First-principles data

At the HSE06 on r2SCAN geometries level, an O atom (bonded to 2 In and 1 Zn; 3.64 Å from the defect) at interstitial H (charge -1; as a hydroxyl; nearest metals Ga at 2.5 Å, Zn at 2.6 Å, Ga at 2.6 Å, In at 2.8 Å and Ga at 3.0 Å) in amorphous InGaZnO4 quenched at 270 K/ps (remark: such values missed their lab check; a learned potential made the glass; metals trap two of the electrons, and in HSE06 such forms are almost never as stable as charge +1; includes a lasting rearrangement of the glass; the sign means little, as η is near 1) shows a ¹⁷O quadrupolar coupling constant C_Q of -5.59 MHz.